Computed values

| Formula | Symmetry | System | Functional | Remark | Energy relative to the R-3 order with 25% unlike pairs [meV/atom] |
|---|---|---|---|---|---|
| magnesium metastannate | #148 | R-3 order with 38% unlike pairs | revPBE+D3 | doubtful: it includes the strain energy of another functional's geometry | 70.86 |